rev-vdW-DF2//r2SCAN+rVV10 run on pristine InP(110) surface, etch step *InF + F2(g) → *InF-F + F (on 1 P) (F2 splitting its F-F bond; once the site has reacted with 1 F2), 1.47 nm² slab cell (remark: not checked against measurements) finished: energy of adsorption before the reaction step (negative if bound) = -0.22 eV, reaction energy from the separated reactants to the product = -5.71 eV
ωB97M-V//r2SCAN+rVV10 run on bare monoclinic HfO2(001), etch step CH2F2(g) → CH2F (on 1 Hf and 1 O) + F (on 2 Hf) (CH2F2 breaking its C-F bond), 1.06 nm² cell (remark: not checked against measurements; the surface is metastable, as it has a lower form) finished: energy of adsorption before the reaction step (negative if bound) = -0.82 eV, reaction energy from the separated reactants to the product = -3.50 eV